Calculated properties

When LuFeBr (space group #164) is calculated with r2SCAN+rVV10, the site-resolved magnetic moment (Lu) is -0.15 μB and the site-resolved magnetic moment (Fe) is 1.61 μB.